{"compound": "HoCuAsH", "space_group": "P4/nmm", "method": "r2SCAN meta-GGA", "volume [Å³/atom]": 14.4}